DFT results

trigonal In4Se3S [P3m1], ordered P3m1 structure with 0% unlike-atom pairs | HSE06@PBE | calculated band gap 1.03 eV
trigonal ScAl3O6 [P-3m1] | hybrid DFT (HSE06) | calculated band gap 6.06 eV
trigonal GaAl2PAs2 [P3m1], under 4.5 GPa | DFT-PBEsol | calculated band gap 1.10 eV
tetragonal GeSiO4 [I-4], biaxially strained by -0.75% in the (110) plane | revPBE | calculated band gap 4.57 eV